A substitutional fluorine impurity at the boron site in B2ReTi2 (P4/mbm, No. 127) (dopant: F, 25%) was studied in r²SCAN, where its DOS within ~0.4 eV of EF equals 0.266 states/eV per atom. Within PBEsol, PdPtSi2 (P2_1/m, No. 11) is found to have a DOS within ~0.4 eV of EF of 0.263 states/eV per atom. Within LDA, Co7Si6Zr4 (Im-3m, No. 229) (remark: doubtful) is found to have a DOS within ~0.4 eV of EF of 0.386 states/eV per atom. A substitutional hafnium impurity at the calcium site in B2 CaTl (dopant: Hf, 3.12%) was studied in PBE, where its DOS within ~0.4 eV of EF equals 0.549 states/eV per atom. P substituting for C in TaNbCN (P-6) (16.7% P) was studied in r²SCAN, where its DOS within ~0.4 eV of EF equals 0.302 states/eV per atom. A substitutional tantalum impurity at the tungsten site in GeSiW (I4mm, No. 107) (dopant: Ta, 20%) was studied in LDA (VWN), where its DOS within ~0.4 eV of EF equals 0.253 states/eV per atom. Within PBE+D3, Sn substituting for Ga in GaSb (I-4m2) (12.5% Sn) is found to have a DOS within ~0.4 eV of EF of 0.429 states/eV per atom. Within r²SCAN, a substitutional chlorine impurity at the nitrogen site (site 1 of 7) in CHf7N7Zr (P1, No. 1) (1 out of 14) is found to have a DOS within ~0.4 eV of EF of 0.242 states/eV per atom.